First-principles data

Q: What does PBEsol give for BiLi₃Te₃ (R3c)?
A: The lowest optical-branch frequency at the BZ center (negative for an imaginary mode) is 26.28 cm⁻¹ and the ⟨ε∞⟩ is 8.977.

Task: estimate the PBEsol result for vanadium nitride (VN) (P6₃/mmc) (biaxially strained by +0.5% in the (0001) plane).
Answer: lowest optical-branch frequency at the BZ center (negative for an imaginary mode) 251.9 cm⁻¹

Task: estimate the PBE result for Ge3Si (P2/m).
Answer: lowest optical-branch frequency at the BZ center (negative for an imaginary mode) 59.59 cm⁻¹

Task: estimate the MACE-MPA-0+D3(BJ) (machine-learned potential) result for Sn₂Cs₂Cl₃Br₃ (P4̄m2).
Answer: lowest optical-branch frequency at the BZ center (negative for an imaginary mode) -59.32 cm⁻¹

In experiments on unstrained Li3N (P6/mmm), the refractive index is 2.12 (at 589 nm, only one index listed).
Q: What does PBE give for α-lithium nitride (biaxially strained by +1% in the (0001) plane) (remark: doubtful)?
A: The lowest optical-branch frequency at the BZ center (negative for an imaginary mode) is -38.24 cm⁻¹, the ⟨ε∞⟩ is 5.891 and the long-wavelength index of refraction (isotropic average) is 2.427.

Q: What does PBE give for AlInO₃ (R3c) (in the InGaO₃ lattice)?
A: The lowest optical-branch frequency at the BZ center (negative for an imaginary mode) is 126.7 cm⁻¹.

Experimentally, unstrained AgCl (NaCl type, Fm-3m) has an electronic permittivity of 4.04. Experimentally, unstrained AgCl (cubic, Fm-3m) has a refractive index of 2.071 (293 K).
Q: What does PBEsol give for rock-salt silver chloride (biaxially strained by +3% in the (110) plane)?
A: The lowest optical-branch frequency at the BZ center (negative for an imaginary mode) is 73.44 cm⁻¹, the ⟨ε∞⟩ is 5.431 and the long-wavelength index of refraction (isotropic average) is 2.330.

Task: estimate the BLYP result for cubic CaTiO3 (Pm-3m) (at 8 GPa).
Answer: lowest optical-branch frequency at the BZ center (negative for an imaginary mode) -104.6 cm⁻¹

Task: estimate the PBEsol result for CoIrRuW (Pmmm) (+0.75% strain applied along the [100] axis).
Answer: lowest optical-branch frequency at the BZ center (negative for an imaginary mode) 98.57 cm⁻¹

Task: estimate the r2SCAN+D3(BJ) result for AlGaInSb₃ (P3m1).
Answer: lowest optical-branch frequency at the BZ center (negative for an imaginary mode) 26.08 cm⁻¹

Q: What does PBEsol give for CaFBr (P4/nmm) (in the CaFCl lattice)?
A: The lowest optical-branch frequency at the BZ center (negative for an imaginary mode) is 130.6 cm⁻¹, the ⟨ε∞⟩ is 3.754, the long-wavelength index of refraction (isotropic average) is 1.938 and the ne − no is -0.071.

Task: estimate the PET-MAD-S 1.6 (machine-learned potential) result for Ag₂Ba₂CSe (P6̄m2).
Answer: lowest optical-branch frequency at the BZ center (negative for an imaginary mode) 26.40 cm⁻¹